1. Co14Al (P42/mnm), interstitial B: r²SCAN E_bind (single B interstitial) -0.45 eV, ΔV_rel(B_i) 6.4 Å³, net cell magnetic moment change ΔM for one added B atom -1.59 Bohr magnetons
2. plumbic oxide (#62), B interstitial: r²SCAN E_bind (single B interstitial) 5.75 eV, ΔV_rel(B_i) 29.6 Å³, net cell magnetic moment change ΔM for one added B atom 0.00 Bohr magnetons
3. Mo3Zn3N (Fd-3m), interstitial B: r²SCAN E_bind (single B interstitial) -0.74 eV, ΔV_rel(B_i) 7.4 Å³, net cell magnetic moment change ΔM for one added B atom 0.00 Bohr magnetons
4. Zr3Al3C (#227), B interstitial: r²SCAN E_bind (single B interstitial) 0.93 eV, ΔV_rel(B_i) 4.4 Å³, net cell magnetic moment change ΔM for one added B atom 0.00 Bohr magnetons
5. Fe7Ni5 (#65), B interstitial: r²SCAN E_bind (single B interstitial) -0.39 eV, ΔV_rel(B_i) 7.9 Å³, net cell magnetic moment change ΔM for one added B atom -1.31 Bohr magnetons
6. Zr2TiN2 (#12), B interstitial: r²SCAN E_bind (single B interstitial) 0.01 eV, ΔV_rel(B_i) 6.4 Å³, net cell magnetic moment change ΔM for one added B atom 0.00 Bohr magnetons
7. NiRuS4 (#14), B interstitial: r²SCAN (remark: with the framework broken) E_bind (single B interstitial) -2.41 eV
8. Zr5N2 (#15), B interstitial: r²SCAN E_bind (single B interstitial) 0.66 eV, ΔV_rel(B_i) 5.1 Å³, net cell magnetic moment change ΔM for one added B atom 0.00 Bohr magnetons
9. Mo3Si4 (#139), B interstitial: r²SCAN E_bind (single B interstitial) -1.22 eV, ΔV_rel(B_i) 7.5 Å³, net cell magnetic moment change ΔM for one added B atom 0.00 Bohr magnetons
10. Fe5Co (#65), B interstitial: r²SCAN E_bind (single B interstitial) -0.92 eV, ΔV_rel(B_i) 8.6 Å³, net cell magnetic moment change ΔM for one added B atom -1.32 Bohr magnetons
11. ordered TiGe0.5Si1.5 (#20), B interstitial: r²SCAN E_bind (single B interstitial) -0.96 eV, ΔV_rel(B_i) 5.2 Å³, net cell magnetic moment change ΔM for one added B atom 0.00 Bohr magnetons
12. CaNbPd6 (P4/mmm), interstitial B: r²SCAN E_bind (single B interstitial) 1.04 eV, ΔV_rel(B_i) 8.1 Å³, net cell magnetic moment change ΔM for one added B atom 0.00 Bohr magnetons